* bare Ru(0001) against SiOCH (modelled by methylated amorphous SiO2 with 2.8 Si-CH3 and 1.4 OH per nm²), initial uptake of bis(ethylcyclopentadienyl)ruthenium after the inhibitor acetic acid (100 Pa; a layer with a one-molecule gap in each cell wherever it stays, which leaves SiOCH with none), 10 Pa precursor partial pressure: transition-state theory on optB88-vdW//r2SCAN+rVV10 (no better than guessing on published processes) (remark: r2SCAN+rVV10 missed its lab check on sticking probabilities; first steps on ideal surfaces, not a film's selectivity; one patch of a glass that a learned potential made; the slab may have a lower form; this approach missed its lab check on selectivity; uptake on Ru(0001) is rough; uptake on SiOCH may be too high) log10 uptake rate on Ru(0001) minus log10 uptake rate on SiOCH at 250 °C 6.2, log10 uptake rate on Ru(0001) minus log10 uptake rate on SiOCH at 350 °C 4.4